Simulation summary

[HISS] V_O with NH added, near the amorphous Al2O3/amorphous InGaZnO4 interface, a-InGaZnO4 side of interface 1, d = 2.4 Å (remark: one site in one model; shallow levels aren't counted): stable defect charge at E_F − E_V = 0, with E_V that of a-InGaZnO4 = 2 e, stable charge state with the Fermi level at the conduction band minimum of a-InGaZnO4 = 0.00 e
[DFT-HSE06] V_O+2H near the interface of a-SiO2 on a-InGaZnO4 (model 2), a-InGaZnO4 side of interface 1, d = 0.5 Å (remark: one site in one model; shallow levels aren't counted; the passivant doesn't stay bonded at the defect; a nearby site is lower; a lower state of another sort isn't counted; includes a wider rearrangement of the stack): stable defect charge at E_F − E_V = 0, with E_V that of a-InGaZnO4 = 4 e, stable charge state with the Fermi level at the conduction band minimum of a-InGaZnO4 = 2 e